First-principles data

At the HSEsol level, Cs4H2FBr in Pmmm (remark: doubtful: it includes the strain energy of another functional's geometry) shows a ΔE_mix vs. Pmmm Cs4H3Br and Pmmm Cs4F3Br of -10.05 meV per atom.